Simulation summary

When SrAu2S2 (I41/amd) is calculated with r2SCAN+rVV10, the quadrupole coupling size (Au) is 640 MHz and the highest NQR line (Au) is 326 MHz.